loss of one F atom from adsorbed AlHF₂ to the surface, forming AlHF* and F*, on Al-terminated Al₃Ti(110) was studied in optB88-vdW//rev-vdW-DF2 (remark: the same calculation in rev-vdW-DF2 missed its lab check), where its intrinsic activation energy of the surface step, from the adsorbed reactant equals 0.63 eV and its E_TS − E(gas-phase reactant) equals -1.23 eV.
Within RPBE//rev-vdW-DF2, CH₃CH* → CH₃* + CH* on the Si-terminated HfSi(210) surface (b < c < a) is found to have an intrinsic activation energy of the surface step, from the adsorbed reactant of 1.50 eV.
the reaction MoCp(CO)2(NO)* → MoCp(CO)(NO)* + CO* on Mo(110) precovered with 4.6 H per nm² (1.75 nm² cell) was studied in r2SCAN+rVV10//rev-vdW-DF2 (remark: the same calculation in rev-vdW-DF2 missed its lab check on clean surfaces' barriers), where its intrinsic activation energy of the surface step, from the adsorbed reactant equals 0.55 eV, its E_TS − E(gas-phase reactant) equals -6.18 eV and its E_TS(covered) − E_TS(clean), both relative to the gas phase equals 0.05 eV.
Within rev-vdW-DF2, Al(CH₃)I₂(ads) → AlI₂(ads) + CH₃(ads) on Al-terminated theta-CuAl₂(001) (remark: this method missed its lab check) is found to have an intrinsic activation energy of the surface step, from the adsorbed reactant of 0.70 eV and an E_TS − E(gas-phase reactant) of -1.24 eV.